Task: estimate the diode avalanche simulation with ionisation coefficients from HSE06-matched PBE bands and PBE phonons result for an InP film of thickness 1.3 µm and doping density 1.5 × 10^16 cm^-3.
Answer: breakdown voltage 56.5 V

Q: What does VASP (PBE) give for 1.5 µm of AlGaAsP, doped to 1e15 cm⁻³?
A: The breakdown voltage is 62.2 V and the electrons' ionisation threshold is 2.73 eV.